First-principles data

Calculations on gaseous CrO2(OEt)2⁺ (doublet, cation of: diethoxodioxochromium) with ωB97X-D3(BJ) (remark: the ion is at best metastable) yield a lowest Hirshfeld spin population on one ethoxo ligand of 0.00 and a highest Hirshfeld spin population on one ethoxo ligand of 0.96.